Q: What does BEEF-vdW give for Ti2Co4IrPt (space group P4/mmm) (1 + 1 superlattice)?
A: The volume is 12.7 Å³/atom.